DFT results

r2SCAN on HSE06 geometries run on β-gallium oxide, nearest-neighbor Ca_Ga–Al_Ga pair, charge 0, spin 1/2, on the Ga site with 6 O at a mean 2.00 Å and the Ga site with 6 O at a mean 2.00 Å, about C1 symmetry, nucleus: Ca with 6 O at 2.14 to 2.32 Å, part of the defect, 2.32 Å from the atom with the most spin finished: CQ(⁴³Ca) = -4.13 MHz, site spin magnetisation (Voronoi-cell integration) = -0.004 electrons
r2SCAN on HSE06 geometries run on α-alumina (space group R-3c), Ca_Al, charge +2, spin 3/2, about C3 symmetry, nucleus: Ca with 6 O at 2.16 to 2.27 Å, part of the defect, 4.12 Å from the atom with the most spin (remark: the ground state is unsure) finished: CQ(⁴³Ca) = -1.66 MHz, site spin magnetisation (Voronoi-cell integration) = 0.038 electrons
HSE06 run on monoclinic hafnium oxide, nearest-neighbor Cu_i–Ca_Hf pair, charge 0, spin 1/2, about C1 symmetry, nucleus: Ca with 7 O at 2.19 to 2.40 Å and 1 Cu at 2.52 Å, part of the defect, 2.52 Å from the atom with the most spin finished: CQ(⁴³Ca) = 1.25 MHz, ηQ = 0.41, site spin magnetisation (Voronoi-cell integration) = -0.003 electrons, Ns↑ − Ns↓ in the atom's PAW sphere = -0.001 electrons, integrated d spin density inside the atomic PAW sphere = -0.002 electrons
HSE06 run on hexagonal gallium nitride, nearest-neighbor Li_Ga–Ca_Ga pair, charge -2, spin 1/2, about Cs symmetry, nucleus: Ca with 5 N at 2.19 to 2.93 Å, part of the defect, 2.19 Å from the atom with the most spin finished: CQ(⁴³Ca) = 1.93 MHz, ηQ = 0.56, site spin magnetisation (Voronoi-cell integration) = 0.043 electrons, Ns↑ − Ns↓ in the atom's PAW sphere = 0.009 electrons, PAW-sphere p spin population of the atom = 0.011 electrons, integrated d spin density inside the atomic PAW sphere = 0.028 electrons